Crystal; Symmetry; Case; Functional; Remark; ΔH_f [eV/atom]
HgSnSe₂; R3m; freestanding sheet, layer count 1; LDA; doubtful: it includes the strain energy of another functional's geometry; -0.10
InLaCa₂Se₃S; Pm; -; MACE-MPA-0+D3(BJ) (machine-learned potential); -; -1.71